First-principles data

DFT-r2SCAN run on Ca2Al2O5 (Ima2), Ti substituting for Ca, 1 in 8 finished: substitution energy = 2.64 eV
DFT-r2SCAN run on KIBr6 (C2/m), cesium-on-potassium substitution (Cs(K)), 1 in 4 (remark: doubtful: it includes the strain energy of another functional's geometry) finished: substitution energy = -0.30 eV